First-principles data

r2SCAN+rVV10 run on CeNa3Pu3S8 (R-3m) finished: m(Ce) = 0.30 Bohr magnetons, m(Pu) = 4.69 Bohr magnetons
r2SCAN run on Ca2Pd5Zn5 (Pmmm) finished: 400–700 nm absorption cross section per volume of a sphere in water in the small-particle limit = 25 μm²/μm³, 700–1350 nm absorption cross section per volume of a sphere in water in the small-particle limit = 4.5 μm²/μm³
r2SCAN run on In6Sn5Sr3 (Pmmn) finished: Fermi-level DOS projected onto Sr 4d orbitals (per eV per Sr atom) = 0.27, Fermi-level DOS projected onto In 5s orbitals (per eV per In atom) = 0.12, Fermi-level DOS projected onto In 5p orbitals (per eV per In atom) = 0.23, Fermi-level DOS projected onto Sn 5s orbitals (per eV per Sn atom) = 0.066, Fermi-level DOS projected onto Sn 5p orbitals (per eV per Sn atom) = 0.27
r2SCAN+rVV10 shifted to the HSE06 gap run on C24H20N2O10Pb2 (P-1) finished: n (λ = 589 nm, E at 30° to c) = 1.75, RI at 589 nm (vibration direction 16° from b) = 1.89, real part of the refractive index at 589 nm with the electric field 42° off the a axis = 1.94
r2SCAN run on 312 MAX phase C2Hf3Sn finished: interband ε_2 at 3 eV = 13, interband ε_2 at 5 eV = 9.3
HSE06 run on Ag2Ga6Mg (P2_1/c) finished: computed bandgap energy = 0.00 eV
r2SCAN+rVV10 run on Cs2HfBr4Cl2 (C2/m) finished: m_e* along b = 0.89 m0, effective electron mass at 21° to the [101] direction = 7.8 m0, effective electron mass at 18° to the [10−1] direction = 26 m0
r2SCAN run on Ni2Sn2Th (P4/nmm) finished: g(E_F) = 0.45 per eV per atom
r2SCAN run on SrMgAg2Sn2 (P-3m1) finished: mean Bader basin volume V_Bader of Sr = 21.1 Å3, mean Bader basin volume V_Bader of Mg = 6.8 Å3, mean Bader basin volume V_Bader of Ag = 26.4 Å3, mean Bader basin volume V_Bader of Sn = 33.7 Å3
r2SCAN run on PtRh2Y3Zn3 (P-62m) finished: interband ε_2 at 3 eV = 13, interband ε_2 at 5 eV = 5.5
r2SCAN run on AuCrGa2Rh4 (P4/mmm) finished: volume per atom = 14.1 Å³/atom
r2SCAN run on Y5Ru4Ag (P4/mmm) finished: average Bader charge of Y = 1.51 e, average Bader charge of Ru = -1.61 e, average Bader charge of Ag = -1.11 e